Simulation summary

## tetragonal HfMnNi$_6$ (No. 123)
r2SCAN results
dip position in the reflection spectrum: 700 nm
R at the reflectance dip: 57 %

## tetragonal Hf$_2$Ga (No. 140)
r2SCAN results
dip position in the reflection spectrum: 530 nm
R at the reflectance dip: 40 %

## monoclinic PtZn$_2$Ga (No. 12)
r2SCAN results
dip position in the reflection spectrum: 600 nm
R at the reflectance dip: 50 %

## monoclinic Nb$_2$PtS$_5$ (No. 12)
r2SCAN results
dip position in the reflection spectrum: 740 nm
R at the reflectance dip: 31 %

## orthorhombic CaLaIrCu (No. 38)
r2SCAN results
dip position in the reflection spectrum: 420 nm
R at the reflectance dip: 40 %

## Nb3Bi (Pm-3n)
r2SCAN results
dip position in the reflection spectrum: 450 nm
R at the reflectance dip: 54 %

## LaRu2Sb2 (I4/mmm)
r2SCAN results
dip position in the reflection spectrum: 450 nm
R at the reflectance dip: 37 %

## SrPdAgSb2 (P4/nmm)
r2SCAN results
dip position in the reflection spectrum: 570 nm
R at the reflectance dip: 24 %

## tetragonal LaScPt$_2$Cu (No. 119)
r2SCAN results
dip position in the reflection spectrum: 480 nm
R at the reflectance dip: 38 %

## rhombohedral LaMgPdAg (No. 160)
r2SCAN results
dip position in the reflection spectrum: 440 nm
R at the reflectance dip: 38 %

## tetragonal MgPt$_5$Ga (No. 123)
r2SCAN results
dip position in the reflection spectrum: 540 nm
R at the reflectance dip: 56 %

## hexagonal WCo$_5$ (No. 189)
r2SCAN results
dip position in the reflection spectrum: 480 nm
R at the reflectance dip: 58 %